DFT results

crystal, space group, functional, Vickers hardness predicted by an empirical model [GPa], longitudinal sound velocity v_l (polycrystalline) [km s⁻¹], transverse elastic wave velocity in the polycrystal [km s⁻¹], Θ_D (elastic) [K]
Al4As3P, "P-43m, cubic", PBEsol, 6.187, 6.205, 3.477, 409.5